Simulation summary

Calculations on KPt2Si2 [I4/mmm] with PBE yield a total magnetic moment per atom of 0.00 μB/atom.
With spin-polarised PBEsol, we obtain for Ir/Ni2/Co2/Ir1/Au1 at −1% strain a WF of 5.47 eV and a W_sep of the cap of 5.99 J/m2.
Calculations on HgICl [Pmmn] with rev-vdW-DF2 yield a ρ of 5.95 g cm⁻³ and a formation energy with respect to competing phases of 34 meV atom⁻¹.
Calculations on rooseveltite (BiAsO4) with r²SCAN yield a ΔH_f of -1.43 eV/atom. In experiments on BiAsO4 (phase not stated), the formation enthalpy is -795.21 kJ/mol (298.15 K).
With HSE06, with the vacuum from r²SCAN+rVV10, we obtain for NaAg2TaSe4(0 0 1) surface [I-42m] a HSE06 ionisation potential (IP) of 6.22 eV and a HSE06 electron affinity of the most stable surface of 3.91 eV.
With r²SCAN+rVV10, we obtain for the (001) surface of Tl2MgO2Cl4 [C2/m] an ionization potential of 8.05 eV.
Calculations on GaIn3As3P at a strain of −1.15% with HSE with spin-orbit coupling, exact exchange interpolated by composition yield a height of the lowest X or L conduction-band minimum of 0.476 eV.
Calculations on BaCoRuAs2 [I-4m2] with r²SCAN+rVV10 yield a ΔH_f of -0.71 eV/atom.
Calculations on the (001) surface of CsSiHSe [P21/m] with r²SCAN+rVV10 yield an ionization potential of 3.40 eV.
Calculations on FeOCl [Pmmn] with r²SCAN+U+rVV10 yield an exfoliation energy (E_exf) of 14.5 meV Å⁻² and a non-dispersion part of the exfoliation energy of 2.4 meV Å⁻².
Calculations on Ba5Cl2F8 [R3m] (compare: mixture) with BEEF-vdW against the same mixture yield a reaction energy for formation from competing phases with the BEEF-vdW functional of 77 meV atom⁻¹.
With PBE, we obtain for AlB2-type PuB2 [P6/mmm] a maximum atomic magnetic moment μ_max of 3.96 Bohr magnetons, a magnetisation μ_0M of 0.00 T, a spin polarization ratio at the Fermi energy (absolute value) of 0.0 % and an energy gain of the FM state over the most stable alternative spin configuration of -167 meV per magnetic atom.